First-principles data

CuGaHfSc (space group F-43m), (110) surface, 6.9 Å film | MACE-MPA-0 (machine-learned potential) | surface energy γ: 1.33 J m⁻²
Co5Fe2Ni2Si (space group P4/mmm), (110) surface, 3.5 Å film | DFT (PBEsol) | surface energy γ: 2.56 J m⁻²
ordered Hf0.5Ti0.5B2 (space group I-4m2), (100) surface, 8.0 Å film | r2SCAN meta-GGA | surface energy γ: 3.78 J m⁻²
C2InNb4Se (space group P-6m2), (11-20) surface, 8.1 Å film | PET-OMAD-S (machine-learned potential) | surface energy γ: 2.13 J m⁻²
Cd2F5K (space group Immm), (100) surface, 7.0 Å film | DFT (PBEsol) | surface energy γ: 0.39 J m⁻²
CoS4Ti2 (space group C2/m), (010) surface, 5.0 Å film | DFT (PBEsol) | surface energy γ: 1.07 J m⁻²
Mg2NbIr (space group F-43m), (110) surface, 13.5 Å film | PET-OMat-S (machine-learned potential) | surface energy γ: 1.49 J m⁻²
GaLiO6Si2 (space group C2/c), (001) surface, 5.0 Å film | r2SCAN meta-GGA | surface energy γ: 1.50 J m⁻²
NiIn3 (space group P42/mnm), (100) surface, 10.1 Å film | GAM (remark: doubtful: it includes the strain energy of another functional's geometry) | surface energy γ: 0.63 J m⁻²
CdZnS2 (space group P-4m2), (100) surface, 17.7 Å film | r2SCAN meta-GGA | surface energy γ: 0.48 J m⁻²
Sr2RhZn (space group R3m), (11-20) surface, 8.6 Å film | BLYP (remark: doubtful: it includes the strain energy of another functional's geometry) | surface energy γ: 0.62 J m⁻²
CuAu-type IrNb, (101) surface, 9.1 Å film | MS-B86bl (remark: doubtful: it includes the strain energy of another functional's geometry) | surface energy γ: 2.52 J m⁻²
Pt4RhTa5 (space group P4/mmm), (110) surface, 7.9 Å film | HSE06 hybrid DFT (remark: doubtful: it includes the strain energy of another functional's geometry) | surface energy γ: 2.89 J m⁻²
Ni4Sn6Y (space group I-42m), (001) surface, 9.3 Å film | r2SCAN meta-GGA | surface energy γ: 0.59 J m⁻²
MgTaRuIr (space group F-43m), (110) surface, 19.8 Å film | PET-OMAD-S (machine-learned potential) | surface energy γ: 2.33 J m⁻²
RhPtGe2 (space group Pmn21), (010) surface, 11.1 Å film | DFT (PBEsol) | surface energy γ: 2.13 J m⁻²
Cs2SiZn (space group Cmcm), (010) surface, 19.4 Å film | PET-MAD-S 1.6 (machine-learned potential) | surface energy γ: 0.37 J m⁻²
AlPt2Ti (space group P4/mmm), (110) surface, 4.0 Å film | r2SCAN meta-GGA | surface energy γ: 1.86 J m⁻²
AgIn4 (space group I4/m), (001) surface, 4.9 Å film | HSE06 hybrid DFT (remark: doubtful: it includes the strain energy of another functional's geometry) | surface energy γ: 0.43 J m⁻²
Ga2IrRuSr (space group I-4m2), (100) surface, 6.4 Å film | HSE06 hybrid DFT (remark: doubtful: it includes the strain energy of another functional's geometry) | surface energy γ: 1.55 J m⁻²
N4NbTaTi2 (space group I4/mmm), (100) surface, 8.6 Å film | MACE-MPA-0 (machine-learned potential) | surface energy γ: 1.07 J m⁻²
ZrAuZn2 (space group F-43m), (110) surface, 9.1 Å film | PET-OMat-S (machine-learned potential) | surface energy γ: 1.12 J m⁻²
Sb2SrTi (space group R-3m), (11-20) surface, 8.2 Å film | r2SCAN meta-GGA | surface energy γ: 0.67 J m⁻²
Rh8W (space group I4/mmm), (110) surface, 11.4 Å film | DFT-LDA (remark: doubtful: it includes the strain energy of another functional's geometry) | surface energy γ: 2.84 J m⁻²